Formula  Space group  System  Theory  Remark  Result
MoPt$_{3}$  P6$_{3}$/mmc, no. 194  -  optB86b-vdW  -  DOS near E$_{F}$ (about ±0.2 eV) 0.723 states/eV per atom
ZrRuZn$_{2}$  P4/mmm, no. 123  -  OFR2  -  DOS near E$_{F}$ (about ±0.2 eV) 0.594 states/eV per atom; avg. Fermi velocity v$_{F}$ 4.746 10⁵ m/s
CoNi$_{2}$  I4/mmm, no. 139  +1% biaxial strain in the (001) plane  r2SCAN  -  DOS near E$_{F}$ (about ±0.2 eV) 0.840 states/eV per atom; avg. Fermi velocity v$_{F}$ 3.835 10⁵ m/s; spin polarization around the Fermi energy -63.28 %; highest spin magnetic moment among all atomic sites 1.982 μ_B; total energy per atom referenced to zero strain 2.161 meV atom⁻¹; ⟨σ$_{∥}$⟩ (tension positive) 3.059 GPa
SrAlO$_{3}$  Pm$\bar{3}$m, no. 221  +1.5% shear strain between [110] and [001]  revTPSS  -  DOS near E$_{F}$ (about ±0.2 eV) 0.725 states/eV per atom; total energy per atom referenced to zero strain 0.572 meV atom⁻¹; shear stress τ 1.121 GPa
Sr$_{2}$Cu$_{2}$Al  Immm, no. 71  on the lattice of Sr2Zn2Al  PBEsol  -  DOS near E$_{F}$ (about ±0.2 eV) 0.646 states/eV per atom; Drude plasma energy ħω_p averaged over directions 3.900 eV; ρ$_{0λ}$ averaged over transport directions 16.69 10⁻¹⁶ Ω m²
TiMo$_{7}$  P4/mmm, no. 123  -1% biaxial strain in the (001) plane  HISS  doubtful: the k-mesh, or the interpolation on it, may be too coarse  DOS near E$_{F}$ (about ±0.2 eV) 0.380 states/eV per atom
VNi$_{5}$  C2/m, no. 12  +1.5% uniaxial strain along [001]  OFR2  -  DOS near E$_{F}$ (about ±0.2 eV) 1.036 states/eV per atom
Co$_{2}$RuAl$_{3}$  P4/mmm, no. 123  -  PBEsol  -  DOS near E$_{F}$ (about ±0.2 eV) 0.454 states/eV per atom
Ti2LiAl3  Cmmm  -  PBEsol  -  DOS near E$_{F}$ (about ±0.2 eV) 0.510 states/eV per atom; modulus of rigidity (Hill average) 63.52 GPa; Young's modulus (Voigt–Reuss–Hill average) 155.2 GPa; Drude plasma energy ħω_p averaged over directions 3.641 eV; ρ$_{0λ}$ averaged over transport directions 15.88 10⁻¹⁶ Ω m²; Poisson's ratio (Voigt–Reuss–Hill average) 0.222
SnSe  P6$_{3}$mc, no. 186  on the lattice of GeSe  r2SCAN+rVV10  -  DOS near E$_{F}$ (about ±0.2 eV) 0.303 states/eV per atom
CoAuAg2  R3m  -  r2SCAN  -  DOS near E$_{F}$ (about ±0.2 eV) 0.468 states/eV per atom; avg. Fermi velocity v$_{F}$ 6.109 10⁵ m/s; spin polarization around the Fermi energy -43.87 %; highest spin magnetic moment among all atomic sites 2.130 μ_B
MgAu$_{5}$As  P4/mmm, no. 123  on the lattice of MgPt5As  LDA  doubtful  DOS near E$_{F}$ (about ±0.2 eV) 0.259 states/eV per atom
Sn3Pb3Si2  P3m1  -  HSE06  -  DOS near E$_{F}$ (about ±0.2 eV) 0.158 states/eV per atom
ScAsS2  C2/c  -  r2SCAN  -  DOS near E$_{F}$ (about ±0.2 eV) 0.201 states/eV per atom
LiSrZnF6  P312  -  r2SCAN  -  DOS near E$_{F}$ (about ±0.2 eV) 1.036 states/eV per atom
InGaBi2  P-4m2  -  r2SCAN  -  DOS near E$_{F}$ (about ±0.2 eV) 0.070 states/eV per atom